Compound; Space group; Theory; Result
Ca₃CuGa₃; C2/m; DFT (r2SCAN); "electric field gradient (EFG) Vzz at copper nuclei 2.32 ×10²¹ V/m²; EFG asymmetry parameter η at the Cu site 0.07; abs(CQ) for Cu 12.4 MHz; position of the highest-frequency peak in the copper NQR spectrum 6.18 MHz"
Mg₁₁In₉Ga₄; Cmmm; DFT (r2SCAN); "electric field gradient (EFG) Vzz at gallium nuclei 1.96 ×10²¹ V/m²; EFG asymmetry parameter η at the Ga site 0.49; abs(CQ) for Ga 8.11 MHz; position of the highest-frequency peak in the gallium NQR spectrum 4.22 MHz"
Ba2PrPaO6; P21/c; DFT (r2SCAN); "electric field gradient (EFG) Vzz at barium nuclei -8.91 ×10²¹ V/m²; EFG asymmetry parameter η at the Ba site 0.02; abs(CQ) for Ba 50.9 MHz; position of the highest-frequency peak in the barium NQR spectrum 25.4 MHz; electric field gradient (EFG) Vzz at protactinium nuclei 9.15 ×10²¹ V/m²; EFG asymmetry parameter η at the Pa site 0.80"
Ti₆Ir₅Cu; Cmmm; DFT (r2SCAN); "electric field gradient (EFG) Vzz at copper nuclei 3.63 ×10²¹ V/m²; EFG asymmetry parameter η at the Cu site 0.10; abs(CQ) for Cu 19.3 MHz; position of the highest-frequency peak in the copper NQR spectrum 9.66 MHz"